Computed values

According to v2-sregTM, a (10-10) slab of C14 Laves phase CaCd2 (film 15.4 angstroms in thickness) has a DOS within ~0.2 eV of E_F of 0.543 states/eV per atom.
At the vdW-DF-C09 level, O-site F (F(O)) in B2 La5 N4 O2 (No. 2) (on 1 of 4 sublattice sites) shows a DOS within ~0.4 eV of E_F of 0.264 states/eV per atom.
At the PBEsol+DMFT level, Ag-site Co (Co(Ag)) in chalcopyrite silver indium ditelluride (on 1 of 8 sublattice sites) shows a maximum dynamically screened moment of a d shell in the paramagnetic state of 1.931 Bohr magnetons and a maximum instantaneous local moment of a d shell of 1.994 Bohr magnetons.
According to PBEsol, Al1 Ga1 Mn1 Ni5 (No. 42) has a DOS within ~0.4 eV of E_F of 0.761 states/eV per atom, a spin polarization near E_F of 9.35 %, a maximum atom-resolved spin moment of 3.267 Bohr magnetons and an energy of mixing ΔE_mix (reference states: MnNi5Ga2 and MnNi5Al2, both in space group I4/mmm) of -5.280 meV/atom.
According to GW (G0W0 from HSE06), CsRbMgI4 (I4mm) has a calculated energy gap of 4.97 eV.
According to HSE06, Al4 Cu1 Ni1 Ru2 (No. 107) (remark: doubtful: it includes the strain energy of another functional's geometry) has a ΔH_f of -0.72 eV per atom.
At the optB88-vdW level, HfGaAl (P4/nmm) (remark: doubtful: it includes the strain energy of another functional's geometry) shows a ΔH_f of -0.37 eV per atom.
At the r2SCAN level, Al4 Cr1 Ru5 (No. 123) shows a cell parameter a of 2.969 Å, a cell parameter along the c axis of 14.98 Å, a ρ_calc of 8.367 g/cm³, a mean nearest-neighbour distance of 2.565 Å and a min. internuclear distance of 2.554 Å.